First-principles data

When rhombohedral Al2 Se6 Zn3 [R3] is calculated with SevenNet-0 (machine-learned potential), the elastic constant C44 is 18.11 GPa, the Poisson's ratio (Hill average) is 0.275, the longitudinal speed of sound in a polycrystal is 3.838 km/s, the transverse speed of sound in a polycrystal is 2.139 km/s and the elastic Debye temperature is 243.4 K.
When monoclinic Cu1 W7 [C2/m] is calculated with r²SCAN, the volume is 15.5 Å³ per atom.
We ran GGA-PBEsol on monoclinic ordered PbS₀.₆Se₀.₄ [C2/m] (remark: doubtful) and found that its hole mass (harmonic mean over directions) is 0.117 m_e.
We ran r2SCAN+rVV10 on hexagonal ordered ReSe₁.₅Te₀.₅ [P6̄m2] and found that its formation energy is -0.04 eV per atom.